DFT results

Q: What does DFT (r2SCAN) give for Ni3RhPt2 (P4/mmm)?
A: The mean Bader charge (Ni) is 0.35 e, the mean Bader charge (Rh) is -0.20 e and the mean Bader charge (Pt) is -0.43 e.

Q: What does r²SCAN+rVV10 give for InGaS3 (Cmc21)?
A: The mean Bader charge (In) is 1.46 e, the mean Bader charge (Ga) is 1.31 e and the mean Bader charge (S) is -0.92 e.

Q: What does DFT (r2SCAN) give for Cu3SbF12 (Im-3m)?
A: The mean Bader charge (Cu) is 1.62 e, the mean Bader charge (Sb) is 3.43 e and the mean Bader charge (F) is -0.69 e.

Q: What does DFT (r2SCAN) give for ScTi3Fe8 (R3m)?
A: The mean Bader charge (Sc) is 1.46 e, the mean Bader charge (Ti) is 1.24 e and the mean Bader charge (Fe) is -0.65 e.